Simulation summary

- a 2-atom Ta cluster on Si(111), with one CH3 on each top Si atom, lowest flat-lying form: r2SCAN+rVV10 (remark: may include a change of the surface itself; a lower structure may have been missed) d_min(Ta-Ta) in the cluster 2.21 Å, d_min(H_surf) 2.14 Å, overall charge state of the cluster from Bader charge analysis 0.19 e, sum of the Hirshfeld spin moments of the cluster atoms 0.0 μ_B, energy to detach the cluster from the support with its shape held frozen (positive if bound) 0.66 eV
- aqueous-phase reaction of F⁻ with SiH(OSiH₃)₂–OSiH₃ (HSQ cluster model) that breaks the Si–O bond, 3 further explicit waters, etchant at 1 mol/L, associative path: ωB97M-V/SMD//B3LYP-D4 (remark: this method missed its lab check) largest free energy barrier at 25 °C measured from the reactants or any preceding minimum 67.3 kJ/mol, log10 of the per-bond transition state theory rate in s⁻¹ at 25 °C in 1 M etchant 1.0, log10 of the dilute-limit bimolecular TST rate constant per bond in M⁻¹ s⁻¹ at 25 °C 1.0